Computed values

| compound | space group | method | remark | energy relative to the composition-weighted average of HfSiO4 and SnSiO4 in their Fmmm forms [meV/atom] |
|---|---|---|---|---|
| HfSnSi2O8 | Fmm2 | GGA-PBEsol | doubtful: the cell and its end members may not have kept one structure | -13.93 |